r2SCAN predicts that the (102) surface plane of RbSnBi (Pnma) has a surface energy σ of 0.16 J/m^2.
r2SCAN predicts that the (110) surface of Pt7Cu (Fm-3m) has a surface energy σ of 1.98 J/m^2.